Simulation summary

## bixbyite In2O3 [Ia-3], N on O's site next to N on O's site, charge +2, spin 1, about C2 symmetry
r2SCAN on HSE06 geometries results
net spin on all the In atoms: 0.15 electrons
net spin on all the N atoms: 1.64 electrons
net spin on all the O atoms: 0.21 electrons